Within r2SCAN, the Ho2Cu(SO4)2(TeO3)2 (011) surface (P-1) (a half-occupied layer of O termination above a half-occupied layer of S2O2, O, a half-occupied layer of O and Ho) is found to have an outer atoms move out from slab middle (O) of -0.07 Å.
A (010)-oriented surface of CaYCuSe3 (calcium yttrium copper selenide) (Cmcm) (Ca termination above 2 Se) was studied in r2SCAN, where its outer atoms move out from slab middle (Ca) equals -0.71 Å.
Within r2SCAN, a (10-11)-oriented surface of LaAlSi2 (lanthanum aluminum silicide) (P-3m1) (Si termination above Al) is found to have an outer atoms move out from slab middle (Si) of -0.21 Å.
Within r2SCAN, the Li4Sr3Si2N6 (110) surface (C2/m) (a half-occupied layer of Sr termination above N) is found to have an outer atoms move out from slab middle (Sr) of -0.26 Å.
The (112) surface of Pd5SnP (P4/mmm) (ending in 2 Pd over PdSnP) was studied in r2SCAN, where its outer atoms move out from slab middle (Pd) equals -0.10 Å.
A (100)-oriented surface of Mn3Co20B6 (manganese cobalt boride) (Fm-3m) (a half-occupied layer of Mn termination above B) was studied in r2SCAN, where its outer atoms move out from slab middle (Mn) equals -0.14 Å.
A (001)-oriented surface of SmFeSi (samarium iron silicide) (P4/nmm) (Sm termination above Si) was studied in r2SCAN, where its outer atoms move out from slab middle (Sm) equals -0.09 Å.
A (010)-oriented surface of Na5MnO4 (sodium manganese oxide) (Pmn21) (2 Na termination above Na) was studied in r2SCAN+U, where its outer atoms move out from slab middle (Na) equals -0.09 Å.
A (010)-oriented surface of InGa2As3 (indium gallium arsenide) (Cc) (InGaAs termination above As) was studied in r2SCAN+rVV10, where its outer atoms move out from slab middle (In) equals -0.42 Å, its outer atoms move out from slab middle (Ga) equals -0.49 Å and its outer atoms move out from slab middle (As) equals 0.22 Å.
Within r2SCAN, a (001)-oriented surface of MgRuO4 (magnesium ruthenium oxide) (P2/c) (a half-occupied layer of O termination above a half-occupied layer of O, O, MgRu, O, O, O and O) is found to have an outer atoms move out from slab middle (O) of -0.19 Å.
the Ca (100) surface (Im-3m) (Ca termination above Ca) was studied in r2SCAN, where its outer atoms move out from slab middle (Ca) equals -0.07 Å.
Within r2SCAN, the intermetallic LaRhIn2 (112) surface (Cmcm) (In termination above Rh) is found to have an outer atoms move out from slab middle (In) of 0.06 Å.
Within r2SCAN, a (010)-oriented surface of PbTi2O5 (lead titanium oxide) (Pmmn) (O termination above Ti, O and PbO) is found to have an outer atoms move out from slab middle (O) of 0.08 Å.
A (10-10)-oriented surface of Zr6O (zirconium oxide) (P-31m) (2 Zr termination above Zr2O) was studied in r2SCAN, where its outer atoms move out from slab middle (Zr) equals -0.13 Å.
A (100)-oriented surface of MgCd2Se3 (magnesium cadmium selenide) (Imm2) (MgCd2Se3 termination above MgCd2Se3) was studied in r2SCAN+rVV10, where its outer atoms move out from slab middle (Mg) equals -0.45 Å, its outer atoms move out from slab middle (Cd) equals -0.51 Å and its outer atoms move out from slab middle (Se) equals 0.19 Å.
Within r2SCAN, the NaCl-type NdN (210) surface (NdN termination above NdN) is found to have an outer atoms move out from slab middle (Nd) of -0.12 Å and an outer atoms move out from slab middle (N) of -0.25 Å.
the C11b WSi2 (101) surface (Si termination above W) was studied in r2SCAN, where its outer atoms move out from slab middle (Si) equals -0.12 Å.
Within r2SCAN, a (10-10)-oriented surface of ErCuGe (erbium copper germanide) (P63mc) (a half-occupied layer of Er termination above CuGe) is found to have an outer atoms move out from slab middle (Er) of -0.32 Å.
the delafossite-type CuTaN2 (01-12) surface (N termination above CuTa) was studied in r2SCAN, where its outer atoms move out from slab middle (N) equals -0.10 Å.
the ordered In0.5Al0.5Sb (001) surface (I-42d) (a half-occupied layer of Sb termination above InAl) was studied in r2SCAN+rVV10, where its outer atoms move out from slab middle (Sb) equals 0.07 Å.
Within r2SCAN, the intermetallic BaCaAu3 (010) surface (Cmcm) (Ca termination above Au) is found to have an outer atoms move out from slab middle (Ca) of -0.05 Å.
Within r2SCAN, the intermetallic Ba3Ag (021) surface (Cmcm) (Ba termination above Ag) is found to have an outer atoms move out from slab middle (Ba) of -0.14 Å.
the intermetallic La2MnIr3 (0001) surface (R-3m) (a half-occupied layer of Mn termination above La) was studied in r2SCAN, where its outer atoms move out from slab middle (Mn) equals -0.18 Å.
The (11-20) surface of Sc4RuCu2Ga (R-3m) (ending in Sc4RuCu2Ga over Sc4RuCu2Ga) was studied in r2SCAN, where its outer atoms move out from slab middle (Cu) equals -0.24 Å, its outer atoms move out from slab middle (Ru) equals -0.26 Å and its outer atoms move out from slab middle (Ga) equals 0.04 Å.